Computed values

Hf4VS6Se4 (space group #156) (on the lattice of Hf4ZrS6Se4) was studied in r²SCAN+D3(BJ), where its mean distance to the nearest neighbour equals 2.556 Å and its mean distance from the V site to its 6 nearest neighbours equals 2.508 Å.
Al2S3 (space group P3m1) (on the lattice of Al2Se3) was studied in r²SCAN+D3(BJ), where its mean distance to the nearest neighbour equals 2.309 Å and its mean distance from the S site to its first shell of neighbours equals 2.347 Å.